{"formula": "MnFe2AuN", "sg": "P4/mmm", "xc": "DFT-r2SCAN", "formation energy [eV/atom]": -0.22}
{"formula": "SrLaSn", "sg": "P63/mmc, No. 194", "xc": "DFT-r2SCAN", "formation energy [eV/atom]": -0.65}
{"formula": "Sr3Pd2Ag", "sg": "Pnma, No. 62", "xc": "DFT-r2SCAN", "formation energy [eV/atom]": -0.46}
{"formula": "RbPdIrO6", "sg": "P312, No. 149", "xc": "DFT-r2SCAN", "formation energy [eV/atom]": -0.76}